Simulation summary

ordered W0.5Mo0.5S2, 2D sheet, in-plane ε_xx = ε_yy = +0.75%
functional: HSEsol
theoretical band gap: 2.3 eV